{"formula": "amorphous mixed oxide of indium, gallium and zinc in the atomic proportions 3:2:1", "case": "O atom (of a hydroxyl; neighbours In at 2.20 Å (which has 6 O), In at 2.21 Å (5 O); H at 1.002 Å; 1.0 Å from the defect) at interstitial H (charge +1; as a hydroxyl; nearest metals In at 2.4 Å, In at 2.6 Å, Ga at 3.0 Å, In at 3.1 Å and In at 3.3 Å)", "xc": "LAK with a full core hole on r2SCAN geometries", "remark": "such values missed their lab check; a learned potential made the glass", "O K-edge XAS onset shift vs. the same atom in the defect-free structure [eV]": 1.44, "O K-edge XAS spectral centroid relative to that of the same atom in the absence of the defect [eV]": 1.38}
{"formula": "amorphous In-Ga oxide (In:Ga = 2:1)", "case": "O atom (neighbours Ga at 1.92 Å (which has 4 O), Ga at 1.93 Å (6 O), In at 2.23 Å (4 O), In at 2.62 Å (7 O); 2.34 Å from the defect) at an O vacancy (charge 0; the missing O was bonded to 2 In and 1 Ga; nearest metals In at 1.5 Å, In at 1.8 Å, Ga at 1.9 Å, Ga at 3.5 Å and In at 3.6 Å)", "xc": "r2SCAN with a full core hole", "remark": "such values missed their lab check; a learned potential made the glass", "O K-edge XAS onset shift vs. the same atom in the defect-free structure [eV]": -0.17, "O K-edge XAS spectral centroid relative to that of the same atom in the absence of the defect [eV]": -0.30}
{"formula": "amorphous In-Ga oxide (In:Ga = 1:1)", "case": "O atom (neighbours Ga at 1.85 Å (which has 4 O), In at 2.10 Å (5 O), In at 2.18 Å (6 O); 3.98 Å from the defect) at an O vacancy (charge +2; the missing O was bonded to 3 Ga; nearest metals Ga at 2.0 Å, Ga at 2.2 Å, Ga at 2.3 Å, Ga at 3.2 Å and In at 3.5 Å)", "xc": "LAK with a full core hole on r2SCAN geometries", "remark": "such values missed their lab check; a learned potential made the glass", "O K-edge XAS onset shift vs. the same atom in the defect-free structure [eV]": 0.34, "O K-edge XAS spectral centroid relative to that of the same atom in the absence of the defect [eV]": -0.07}
{"formula": "low-density amorphous structure of InGaZnO4 at 5.24 grams per cubic centimetre", "case": "O atom (of a hydroxyl; neighbours Ga at 1.86 Å (which has 4 O), Ga at 1.93 Å (4 O); H at 0.997 Å; 1.0 Å from the defect) at interstitial H (charge +1; as a hydroxyl; nearest metals Ga at 2.4 Å, Ga at 2.5 Å, Zn at 2.9 Å, Zn at 3.1 Å and Ga at 3.2 Å)", "xc": "r2SCAN with a full core hole", "remark": "such values missed their lab check; a learned potential made the glass", "O K-edge XAS onset shift vs. the same atom in the defect-free structure [eV]": 1.58, "O K-edge XAS spectral centroid relative to that of the same atom in the absence of the defect [eV]": 1.11}
{"formula": "amorphous indium zinc oxide with an atomic In:Zn ratio of 1:5", "case": "O atom (of a hydroxyl; neighbours Zn at 2.01 Å (which has 4 O), Zn at 2.14 Å (4 O), In at 2.49 Å (6 O); H at 0.976 Å; 0.98 Å from the defect) at interstitial H (charge +1; as a hydroxyl; nearest metals Zn at 2.4 Å, Zn at 2.4 Å, Zn at 2.6 Å, Zn at 2.6 Å and In at 2.7 Å)", "xc": "LAK with a full core hole on r2SCAN geometries", "remark": "such values missed their lab check; a learned potential made the glass", "O K-edge XAS onset shift vs. the same atom in the defect-free structure [eV]": 1.97, "O K-edge XAS spectral centroid relative to that of the same atom in the absence of the defect [eV]": 0.85}
{"formula": "amorphous mixed oxide of indium, gallium and zinc in the atomic proportions 4:1:1", "case": "O atom (of a hydroxyl; neighbours In at 2.21 Å (which has 6 O), In at 2.25 Å (6 O), In at 2.30 Å (6 O); H at 1.018 Å; 1.02 Å from the defect) at interstitial H (charge +1; as a hydroxyl; nearest metals In at 2.5 Å, In at 2.6 Å, In at 2.6 Å, In at 2.7 Å and Ga at 2.8 Å)", "xc": "r2SCAN with half a core hole", "remark": "such values missed their lab check; a learned potential made the glass", "O K-edge XAS onset shift vs. the same atom in the defect-free structure [eV]": 1.72, "O K-edge XAS spectral centroid relative to that of the same atom in the absence of the defect [eV]": 1.43}
{"formula": "amorphous In2O3", "case": "O atom (of a hydroxyl; neighbours In at 2.22 Å (which has 5 O), In at 2.30 Å (6 O), In at 2.38 Å (6 O); H at 0.980 Å; 0.98 Å from the defect) at interstitial H (charge +1; as a hydroxyl; nearest metals In at 2.4 Å, In at 2.6 Å, In at 2.7 Å, In at 2.9 Å and In at 3.0 Å)", "xc": "LAK with a full core hole on r2SCAN geometries", "remark": "such values missed their lab check; a learned potential made the glass", "O K-edge XAS onset shift vs. the same atom in the defect-free structure [eV]": 2.29, "O K-edge XAS spectral centroid relative to that of the same atom in the absence of the defect [eV]": 1.09}
{"formula": "amorphous gallium zinc oxide with an atomic Ga:Zn ratio of 1:5", "case": "O atom (neighbours Zn at 1.87 Å (which has 3 O), Zn at 1.89 Å (4 O), Zn at 1.89 Å (4 O), Zn at 2.20 Å (5 O); 3.66 Å from the defect) at an O vacancy (charge +2; the missing O was bonded to 4 Zn; nearest metals Zn at 2.3 Å, Zn at 2.4 Å, Zn at 2.6 Å, Zn at 3.3 Å and Zn at 3.4 Å)", "xc": "r2SCAN with half a core hole", "remark": "such values missed their lab check; a learned potential made the glass", "O K-edge XAS onset shift vs. the same atom in the defect-free structure [eV]": -0.41, "O K-edge XAS spectral centroid relative to that of the same atom in the absence of the defect [eV]": -0.16}
{"formula": "amorphous indium gallium oxide with an atomic In:Ga ratio of 1:2", "case": "O atom (neighbours Ga at 1.82 Å (which has 4 O), Ga at 1.96 Å (3 O), In at 2.10 Å (5 O); 2.35 Å from the defect) at an O vacancy (charge 0; the missing O was bonded to 1 In and 2 Ga; nearest metals Ga at 1.5 Å, In at 1.9 Å, Ga at 2.4 Å, In at 3.2 Å and Ga at 3.6 Å)", "xc": "r2SCAN with half a core hole", "remark": "such values missed their lab check; a learned potential made the glass", "O K-edge XAS onset shift vs. the same atom in the defect-free structure [eV]": -0.57, "O K-edge XAS spectral centroid relative to that of the same atom in the absence of the defect [eV]": -0.22}
{"formula": "amorphous indium zinc oxide with an atomic In:Zn ratio of 2:1", "case": "O atom (of a hydroxyl; neighbours Zn at 1.99 Å (which has 4 O), In at 2.30 Å (6 O), In at 2.46 Å (6 O); H at 0.983 Å; 0.98 Å from the defect) at interstitial H (charge +1; as a hydroxyl; nearest metals Zn at 2.4 Å, Zn at 2.6 Å, In at 2.7 Å, In at 2.9 Å and In at 2.9 Å)", "xc": "r2SCAN with a full core hole", "remark": "such values missed their lab check; a learned potential made the glass", "O K-edge XAS onset shift vs. the same atom in the defect-free structure [eV]": 2.22, "O K-edge XAS spectral centroid relative to that of the same atom in the absence of the defect [eV]": 0.86}
{"formula": "amorphous indium gallium oxide with an atomic In:Ga ratio of 1:5", "case": "O atom (neighbours Ga at 1.85 Å (which has 4 O), Ga at 1.91 Å (4 O), Ga at 1.96 Å (4 O); 2.23 Å from the defect) at an O vacancy (charge +2; the missing O was bonded to 3 Ga; nearest metals Ga at 1.8 Å, Ga at 2.3 Å, Ga at 2.4 Å, Ga at 2.5 Å and In at 3.5 Å)", "xc": "r2SCAN with a full core hole", "remark": "such values missed their lab check; a learned potential made the glass", "O K-edge XAS onset shift vs. the same atom in the defect-free structure [eV]": 0.24, "O K-edge XAS spectral centroid relative to that of the same atom in the absence of the defect [eV]": -0.15}
{"formula": "amorphous gallium zinc oxide with an atomic Ga:Zn ratio of 2:1", "case": "O atom (of a hydroxyl; neighbours Ga at 1.88 Å (which has 4 O), Ga at 1.93 Å (5 O); H at 0.973 Å; 0.97 Å from the defect) at interstitial H (charge +1; as a hydroxyl; nearest metals Ga at 2.5 Å, Ga at 2.6 Å, Ga at 2.7 Å, Zn at 2.9 Å and Ga at 2.9 Å)", "xc": "r2SCAN with a full core hole", "remark": "such values missed their lab check; a learned potential made the glass; includes a lasting rearrangement of the glass", "O K-edge XAS onset shift vs. the same atom in the defect-free structure [eV]": 1.33, "O K-edge XAS spectral centroid relative to that of the same atom in the absence of the defect [eV]": 0.75}
{"formula": "amorphous gallium zinc oxide with an atomic Ga:Zn ratio of 5:1", "case": "O atom (neighbours Ga at 1.82 Å (which has 4 O), Ga at 1.91 Å (4 O), Ga at 2.06 Å (6 O); 2.67 Å from the defect) at an O vacancy (charge 0; the missing O was bonded to 3 Ga; nearest metals Ga at 1.6 Å, Ga at 1.6 Å, Ga at 2.3 Å, Ga at 3.3 Å and Ga at 3.7 Å)", "xc": "LAK with a full core hole on r2SCAN geometries", "remark": "such values missed their lab check; a learned potential made the glass", "O K-edge XAS onset shift vs. the same atom in the defect-free structure [eV]": -0.27, "O K-edge XAS spectral centroid relative to that of the same atom in the absence of the defect [eV]": -0.02}